crystal  space group  system  functional  remark  result
monoclinic Au₄Ag  #12  In substitutional on Au, 1 in every 24 substituted  r2SCAN  -  energy of substitution -0.43 eV
AuBiTe  P213  (001) surface, 10.3 Å film  r2SCAN  -  ionisation energy 4.55 eV
hexagonal Mg₆La₂Ge₃(101̄0) slab  #189  14.2 Å thick film  r2SCAN  -  specific surface energy 1.01 J m⁻²
monoclinic Y₄Ni₂Si₃Ge  #8  -  rVV10  doubtful: it includes the strain energy of another functional's geometry  formation enthalpy -0.74 eV per atom